[HSE06-D3(BJ)//r2SCAN+rVV10 with a ωB97M-V cluster correction] H/Si(111) at a coverage of one H on every top-layer Si atom, etch step (*Si)GeH2F + HCl(g) → *SiH + GeH2ClF(g) (HCl breaking the last Ge-Si back bond), 1.15 nm² cell (remark: not checked against measurements): adsorption energy before reaction (negative if bound) = -0.31 eV, reaction energy (from the separated reactants to the separated products) = -0.23 eV, reaction energy (from the separated reactants to the adsorbed products, before desorption) = -0.45 eV, desorption energy of the gaseous product = 0.22 eV